[r2SCAN+rVV10] K1 O3 Rb1 Sn2 (No. 198): shear modulus of elasticity = 18 GPa, modulus of elasticity = 46 GPa
[r²SCAN] Hf2CuZnGe2 (Immm): shear modulus of elasticity = 79 GPa, modulus of elasticity = 198 GPa
[r2SCAN+rVV10] LiRhZnGe (F-43m): shear modulus of elasticity = 36 GPa, modulus of elasticity = 99 GPa
[r²SCAN] Cu2 Ni1 Sr3 (No. 62): shear modulus of elasticity = 17 GPa, modulus of elasticity = 43 GPa
[r²SCAN] Ag1 Cl1 Os2 S2 (No. 139): shear modulus of elasticity = 27 GPa, modulus of elasticity = 71 GPa
[r2SCAN+rVV10] Cs1 N1 O2 Sc2 (No. 164): shear modulus of elasticity = 78 GPa, modulus of elasticity = 195 GPa
[r2SCAN+rVV10] Ba1 La1 O1 S1 Sn1 Y1 (No. 129): shear modulus of elasticity = 36 GPa, modulus of elasticity = 92 GPa
[r2SCAN+rVV10] zinc-blende BN: shear modulus of elasticity = 405 GPa, modulus of elasticity = 905 GPa [observed: shear modulus 409 GPa (cubic), Young's modulus 890 GPa (cubic)]